DFT results

Compound & Symmetry & Case & Theory & Result \\
\hline
Ge5HfN8 & Pm & O substituting for N (site 1 of 8), 1 in 16 & r²SCAN & calculated width of the largest electronic gap close to EF 1.395 eV; calculated E_gap (HOMO-LUMO) 0.000 eV \\
HfZrN2Cl2 & R3m & neutral native Zr interstitial, 24-atom cell & LDA & M_tot per cell 1.944 μB; maximum spin magnetic moment on a single atom 1.216 μB \\